* (121) orthorhombic perovskite lanthanum yttriate surface: r2SCAN surface energy 1.13 J/m²
* ZrCrMn (Pm), (10-2) surface: r2SCAN surface energy 2.02 J/m²